DFT results

| Formula | Symmetry | Case | Theory | Remark | Result |
|---|---|---|---|---|---|
| ZnInGaO4 | #160 | Al atom occupying a Ga lattice site, modeled as ordered, uncharged defects at 1E20/cm³ | HSE06 (partly with r²SCAN force constants) + T-matrix and Boltzmann transport | the same calculation in r2SCAN missed its lab check; the real, disordered material conducts heat much less well | κL (⊥ c, 300 K) 27.3 W m⁻¹ K⁻¹; phonon thermal conductivity parallel to the c-axis at T = 300 K 19.4 W m⁻¹ K⁻¹ |
| monoclinic HfO2 | #14 | F atom occupying an O lattice site, O_3c site, defect charge +1, N_def = 1×10²⁰ cm⁻³, scattering by carriers omitted, directional average | HSE06 (partly with r²SCAN force constants) + T-matrix and Boltzmann transport | the same calculation in r2SCAN missed its lab check on dopants that give free carriers; the defect's scattering is probably a little low; the host's anharmonic force constants fit less well than usual | κL (300 K, defect IFC perturbation only) 12.6 W m⁻¹ K⁻¹ |
| zinc-blende InAs | - | S atom occupying an As lattice site, defects of charge +1 at 1 × 10²⁰ cm⁻³, no scattering by free electrons or holes | r²SCAN + T-matrix and Boltzmann transport | this method missed its lab check on dopants that give free carriers; the host's gap nearly or wholly closes in this functional | lattice thermal conductivity κL at 300 K in the mass-only approximation for defect scattering 22.6 W m⁻¹ K⁻¹ |
| wurtzite GaN | #186 | Er atom occupying a Ga lattice site, neutral defects at 1e20 cm⁻³ | r²SCAN + T-matrix and Boltzmann transport | this method missed its lab check | κL (⊥ c, 300 K) 99.7 W m⁻¹ K⁻¹; phonon thermal conductivity parallel to the c-axis at T = 300 K 97.1 W m⁻¹ K⁻¹ |
| β-Si3N4 | - | Fe atom occupying a Si lattice site, charge state -2, 4 unpaired electrons, free-carrier scattering neglected, defect concentration 1 × 10²⁰ cm⁻³ | PBEsol (partly with r²SCAN force constants) + T-matrix and Boltzmann transport | the same calculation in r2SCAN missed its lab check on dopants that give free carriers; the defect's scattering is probably a little low; leaves out scattering by the defect's spin or reorientation; may not be converged in the phonon mesh; this method makes the pure crystal's conductivity far too high; sensitive to a small gap between the defect's levels | κL (⊥ c, 300 K) 46.8 W m⁻¹ K⁻¹; phonon thermal conductivity parallel to the c-axis at T = 300 K 81.8 W m⁻¹ K⁻¹ |
| ZB InP | - | La atom occupying an In lattice site, neutral defects at 1e20 cm⁻³ | r²SCAN + T-matrix and Boltzmann transport | this method missed its lab check | kL (T = 300 K, boundary scattering length 20 nm) 3.71 W m⁻¹ K⁻¹; kL (T = 300 K, boundary scattering length 100 nm) 7.64 W m⁻¹ K⁻¹; kL (T = 300 K, boundary scattering length 1000 nm) 13.1 W m⁻¹ K⁻¹ |
| beta-SiC | - | Sc atom occupying a C lattice site, 1×10²⁰ cm⁻³ defects in the +1 charge state, Sc displaced on relaxation into an interstitial–vacancy-like pair, without phonon–carrier scattering | PBEsol (partly with r²SCAN force constants) + T-matrix and Boltzmann transport | the same calculation in r2SCAN missed its lab check on dopants that give free carriers; the defect's scattering is probably a little low; may not be converged in the phonon mesh; from a small supercell, whose images affect the defect strongly | κL (300 K, defect IFC perturbation only) 187 W m⁻¹ K⁻¹ |
| wurtzite ZnO | #186 | vacancy on the O sublattice, defects of charge +2 at 1 × 10²⁰ cm⁻³, no scattering by free electrons or holes | r²SCAN + T-matrix and Boltzmann transport | this method missed its lab check on dopants that give free carriers; the defect's scattering is probably a little low; a lower structure may have been missed; this charge state may not be the stable one | κL (⊥ c, 300 K) 26.4 W m⁻¹ K⁻¹; phonon thermal conductivity parallel to the c-axis at T = 300 K 29.3 W m⁻¹ K⁻¹ |
| cubic BN | - | Ru atom occupying a B lattice site, defects of charge +1 at 1 × 10²⁰ cm⁻³, no scattering by free electrons or holes | r²SCAN + T-matrix and Boltzmann transport | this method missed its lab check on dopants that give free carriers | lattice thermal conductivity κL at 300 K in the mass-only approximation for defect scattering 336 W m⁻¹ K⁻¹ |
| c-BP | - | Al in an interstitial position, defects of charge +3 at 1 × 10²⁰ cm⁻³, no scattering by free electrons or holes | r²SCAN + T-matrix and Boltzmann transport | this method missed its lab check on dopants that give free carriers | lattice thermal conductivity κL at 300 K with the defect modeled as a massless force-constant perturbation 310 W m⁻¹ K⁻¹ |
| rutile SnO2 | P42/mnm | F on O's site, charge +1, no free-carrier scattering, averaged over directions | PBEsol (partly with r²SCAN force constants) + T-matrix and Boltzmann transport | the same calculation in r2SCAN missed its lab check on dopants that give free carriers; the defect's scattering is probably a little low | kL (300 K, defect conc. 1e17 cm⁻³) 38.4 W m⁻¹ K⁻¹; lattice thermal conductivity at 300 K for a defect concentration of 1 × 10¹⁸ cm⁻³ 38.3 W m⁻¹ K⁻¹; κL at 300 K with 1 × 10¹⁹ defects/cm³ 38.0 W m⁻¹ K⁻¹; lattice thermal conductivity at 300 K for a defect concentration of 1 × 10²⁰ cm⁻³ 35.3 W m⁻¹ K⁻¹; κL at 300 K with 1 × 10²¹ defects/cm³ 23.7 W m⁻¹ K⁻¹ |
| wurtzite AlN | P63mc | Au on Al's site, charge -2, no free-carrier scattering, 1e20 defects/cm³, averaged over directions | HSE06 (partly with r²SCAN force constants) + T-matrix and Boltzmann transport | the same calculation in r2SCAN missed its lab check on dopants that give free carriers; the defect's scattering is probably a little low; may not be converged in the phonon mesh; from a small supercell, whose images affect the defect strongly | κL (300 K, defect IFC perturbation only) 146 W m⁻¹ K⁻¹ |